First-principles data

Task: estimate the r2SCAN+rVV10 result for the reaction Si-O + HBr → Si-Br + H-O of one molecule with one Si-O bond in MgSiO3 glass (at one 1.64 Å bond picked for a low transition state, with the attacked Si bonded to 4 O, and the leaving O to 2 Si and 1 Mg at angles of 124° and 130° to the bond, at the transition state) (remark: a learned potential made the glass; other bonds change too).
Answer: interatomic distance from the attacked Si center to the leaving-group O 1.89 Å, distance from the molecule-derived Br to the attacked Si site 2.49 Å, distance of the transferred hydrogen atom from the molecule's bromine atom 1.95 Å and distance of the transferred hydrogen atom from the leaving oxygen atom 1.02 Å

Q: What does HSE06 on r2SCAN geometries give for an O atom (neighbours Ga at 1.83 Å (which has 4 O), Zn at 1.91 Å (4 O), In at 2.31 Å (6 O); 2.6 Å from the defect) at interstitial H (charge -1; as H on metal; nearest metals Zn at 1.6 Å, Zn at 1.9 Å, Ga at 2.5 Å, Zn at 2.6 Å and Ga at 3.0 Å) in amorphous 1:1:2 indium-gallium-zinc oxide (remark: such values missed their lab check; a learned potential made the glass; usually not the lowest form at this charge)?
A: The ¹⁷O QCC (C_Q) is -5.42 MHz and the electric field gradient asymmetry parameter is 0.84.

Task: estimate the rev-vdW-DF2 result for SiH2Cl* on Si-precovered Ni-terminated δ-Ni2Si(100) (cell axes ordered b < a < c, 13.4 Si per nm²) (A = 1.05 nm²) (remark: the surface itself rearranges).
Answer: shortest bond between an Si atom of the adsorbate and an Si atom of the surface 2.35 Å, d_Si–H of the adsorbed species 1.49 Å and d_Si–Cl of the adsorbed species 2.09 Å

Q: What does rev-vdW-DF2 give for SiHCl3 adsorbed on Si-terminated tetragonal MoSi2(112) precovered with 3.6 (Cp) per nm² (A = 1.65 nm²) (remark: this method missed its lab check on clean surfaces; the search may have missed a lower arrangement of the layer; the clean surface's cell may differ in width)?
A: The E_ads − E_ads(clean surface), positive if weaker is 0.05 eV.

Task: estimate the optB88-vdW//rev-vdW-DF2 result for the reaction Ru(CH2CHCHCH2)(PhEt)* → Ru(cyclo[C(CHCH3)CHCHCHCHCH])(CH2CHCHCH2)* + H* on Ru(0001) precovered with 10.1 H per nm² (1.59 nm² cell, PhEt: ethylbenzene) (remark: the same calculation in rev-vdW-DF2 missed its lab check on clean surfaces' barriers; an adsorbate's ring lies on the surface, and has nearly left its metal; the search may have missed a lower arrangement of the layer).
Answer: activation barrier relative to the adsorbed reactant 0.56 eV

Task: estimate the r2SCAN+rVV10 result for the reaction GeH3SiH3(g) → GeH2SiH3* + H* (dissociative adsorption) at neighbouring atoms of two dimers in one row (bare Si and bare Si) on bare (001) face of silicon in its (2×1) phase (simulation cell of area 2.36 nm²) (remark: its k-points omit Γ, so the gap may be too wide).
Answer: top of the slab's occupied states referenced to vacuum before the step -5.35 eV and lowest unoccupied energy level of the starting slab with respect to vacuum -4.77 eV

Q: What does RPBE give for an isolated Sb adatom at a close-packed step edge of Al(100) (remark: not checked against measurements)?
A: The adatom adsorption energy at the lower step edge, referenced to the isolated atom (negative if bound) is -3.036 eV.

Task: estimate the transition-state theory with Eckart tunneling on ωB97M-V//ωB97X-D3(BJ) result for the gas-phase reaction WOCl3F + HCl → WOCl4 + HF (remark: this method missed its lab check on rates).
Answer: base-10 logarithm of the limiting high-pressure rate constant k_∞ in cm³ molecule⁻¹ s⁻¹ at 100 °C -21.0, base-10 logarithm of the limiting high-pressure rate constant k_∞ in cm³ molecule⁻¹ s⁻¹ at 200 °C -19.5, base-10 logarithm of the limiting high-pressure rate constant k_∞ in cm³ molecule⁻¹ s⁻¹ at 300 °C -18.4 and base-10 logarithm of the limiting high-pressure rate constant k_∞ in cm³ molecule⁻¹ s⁻¹ at 400 °C -17.7

Task: estimate the DFT-r2SCAN result for (100) cleavage of nickel monosilicide (NiSi) [Pnma, no. 62] (MnP-type, b < a < c setting, stepped fracture surface in a 6.49 Å by 6.49 Å cell with a 118° angle between its edges) (remark: not checked against measurements; may depend on the slab's thickness).
Answer: relaxed work of separation W_sep for the lowest-energy structure found with r2SCAN (both surfaces combined) 4.28 J m-2

Q: What does r2SCAN+rVV10 give for the band of the Hf-N stretch of N bonded to two C and Hf (mixed with the rock of CH3 bonded to N; one mode per cell) at the reacting site after the step Hf(NMe2)4 → Hf(NMe2)3* + NMe2* on adsorbate-free GaN(10-10) (simulation cell of 1.0 nm²) (remark: the product may have lower forms)?
A: The average bond length for the stretching mode is 2.067 Å, the axial component of the bond's Cartesian interatomic force constant is 14.5 eV/Å² and the share of the assigned vibration in the band is 39 %.

Q: What does DFT-r2SCAN give for a Ga atom (bonded to 4 O; 3.89 Å from the defect) at interstitial H (charge +1; as a hydroxyl; nearest metals Ga at 2.4 Å, Zn at 2.5 Å, Ga at 2.6 Å, Zn at 3.1 Å and Zn at 3.1 Å) in a-Ga-Zn-O (cation ratio Ga:Zn = 1:1) (remark: such values missed their lab check; a learned potential made the glass; includes a lasting rearrangement of the glass)?
A: The NQCC C_Q for Ga-71 is -10.1 MHz and the electric field gradient asymmetry parameter is 0.60.

Task: estimate the LAK with a full core hole on r2SCAN geometries result for an O atom (neighbours In at 2.06 Å (which has 5 O), In at 2.14 Å (5 O), In at 2.36 Å (6 O), In at 2.42 Å (6 O); 3.62 Å from the defect) at an O vacancy (charge +2; the missing O was bonded to 4 In; nearest metals In at 2.1 Å, In at 2.2 Å, In at 2.4 Å, In at 2.6 Å and In at 3.5 Å) in amorphous In-Ga oxide (In:Ga = 3:1) (1 eV broadening, energy scale calibrated to ZnO's measured peak) (remark: not checked against measurements; a learned potential made the glass; the structure isn't a minimum in HSE06).
Answer: O K-edge XANES peak height (absolute cross section, peak 1 of 4) 1.15 Mb, O K-edge XAS peak cross-section (peak 2 of 4) 0.68 Mb, peak absorption cross section σ_peak at the oxygen K edge (3rd peak out of 4) 0.60 Mb and maximum cross-section of the 4th of 4 peaks in the O K-edge absorption spectrum 0.41 Mb

Q: What does DFT-r2SCAN give for a P dopant on a C site complexed with a Sc dopant on a Si site in 4H-silicon carbide (4H structure, net charge 0, C3v-symmetric geometry)?
A: The interatomic distance d_P–Si from the defect P, averaged over 3 adjacent Si atoms is 2.137 Å and the total spin moment m_spin is 0 μB.

Q: What does DFT-r2SCAN give for a S dopant on an O site complexed with H in an interstitial position in monoclinic hafnium oxide [P2_1/c, no. 14] (O site with 3 Hf ligands, mean bond length 2.08 Å, net spin moment 1 μB when the charge is +2 and 0 μB when it is +1) (remark: it has rearranged away from the named sites; one charge is never the lowest (negative U); such energies were too low in their lab check)?
A: The vertical emission energy for radiative capture of an electron by the defect in charge state +2 is 2.65 eV.

Q: What does HSE06 (relaxed in HSE06) give for F interstitial in amorphous In-Ga-Zn-O (In:Ga:Zn = 1:1:4) (site-averaged value) (remark: a learned potential made the glass; not checked against measurements; a lower hop is often missed; one hop doesn't show how mobile it is)?
A: The minimum single-hop activation energy for F migration, q = -1 is 0.80 eV.

Task: estimate the DFT-HSE06 result for substitutional Bi complexed with substitutional S in germanium (Ge) (spin magnetic moments of 0 and 1 μB in charge states +1 and 0, respectively) (remark: it has rearranged away from the named sites; one charge is never the lowest (negative U); such energies were too low in their lab check).
Answer: vertical excitation energy from the defect level to the CBM, initial charge state 0 0.41 eV and vertical PL energy, valence band hole captured by the defect at q = 0 0.39 eV

Q: What does ωB97X-D3(BJ) give for the transition state of the gas-phase protolysis MoO2(CH3O)Br + CH3OH → MoO2(CH3O)2 + HBr (singlet path)?
A: The imag. freq. (abs. value) is 572 cm-1 and the sum of Hirshfeld charges on the atoms of the first reactant is -0.06 e.

Q: What does r2SCAN+rVV10//rev-vdW-DF2 give for the reaction Hf(N(CH3)2)3(NH)* + H* → Hf(N(CH3)2)2(NH)* + HN(CH3)2* on Hf/N-terminated HfN(100) (remark: the same calculation in rev-vdW-DF2 missed its lab check; a much lower path may exist)?
A: The activation barrier with respect to the separately adsorbed reactants is 2.46 eV.

Task: estimate the TASK result for interstitial H near the interfaces of ZrO2 on an interfacial SiO2 layer on Si(001) (0.7 Å into amorphous SiO2 from interface 2, the first SiO2/ZrO2 interface, bonded to 1 O at charge +1 and to 2 Zr at charge -1) (remark: one site in one model; shallow levels aren't counted; its depth differs with its charge).
Answer: q(E_F = E_VBM), Si 1 e and charge state of lowest formation energy at the Si conduction band minimum -1 e

Task: estimate the BEEF-vdW on rescaled rev-vdW-DF2 geometries result for Ir_Rh in RhSi(011) (structure type MnP, Si termination, depth 0.8 Å) (axis convention b < a < c) (remark: the same calculation in rev-vdW-DF2 missed its lab check on pure metals).
Answer: substitution energy of Ir for Rh relative to bulk Ir and bulk Rh 0.24 eV and segregation energy ΔE_seg referenced to a like site 3.3 Å beneath the surface (negative values favour this site) 0.02 eV

Task: estimate the DFT-r2SCAN result for a Zn atom (bonded to 4 O; 3.34 Å from the defect) at an O vacancy (charge +2; the missing O was bonded to 1 In, 1 Ga and 1 Zn; nearest metals Ga at 2.4 Å, In at 2.5 Å, Zn at 2.6 Å, Ga at 2.8 Å and Zn at 3.3 Å) in low-density non-crystalline InGaZnO4 (mass density 5.24 g/cm³) (remark: such values missed their lab check; a learned potential made the glass).
Answer: nuclear quadrupole coupling constant C_Q of ⁶⁷Zn -7.3 MHz and electric field gradient asymmetry parameter 0.35

Q: What does DD-PBE0 on HSE06 geometries give for an Al dopant on a Si site complexed with a Ti dopant on a Hf site in hafnium silicate (HfSiO4) [I4_1/amd, no. 141] (charge 0, spin 1/2, about Cs symmetry, nucleus: Ti with 8 O at 1.93 to 2.31 Å, part of the defect, 2.12 Å from the atom with the most spin) (remark: transition-metal guests' couplings missed their lab check)?
A: The A_iso(⁴⁷Ti) is 2.98 MHz and the axial component of the ⁴⁷Ti hyperfine tensor, (A∥ − a_iso)/2 is -0.09 MHz.

Task: estimate the HISS result for an As dangling bond (backed by one As, one Ga and one In) near the interface of Al2O3 on As-terminated In0.5Ga0.5As(001) (1.4 Å into the In0.5Ga0.5As from interface 2, the lower As-terminated (001) face of In0.5Ga0.5As against Al2O3, total charge 0, reaction: among the atoms of As-H + HCl, a step that breaks As-H, As-H and Ga-As and forms As-As and H-H) (remark: one path at one site in one model; not checked against measurements).
Answer: E_FS − E_IS 1.26 eV

Q: What does TASK give for N on Si's site near the interface of pseudomorphic Si0.75Ge0.25 on Si(001) (7.9 Å into the Si0.75Ge0.25 from interface 1) (remark: one site in one model; the same calculation in HSE06 missed its lab check)?
A: The 0/-1 CTL relative to the Si0.75Ge0.25 VBM is 0.48 eV.